* free-standing (101) slab of polar orthorhombic (Pca21) HfO2 with 8 cation layers, polar c axis, 3 O replaced with F (2 F per O) on each face of a 36 Å² surface cell: r2SCAN+rVV10 (remark: not checked against measurements; the bare film is only metastable; it may have no barrier to the lower form; only metastable) change in ionisation energy from the bare film (from the bulk band edge, mean of both faces) 2.89 eV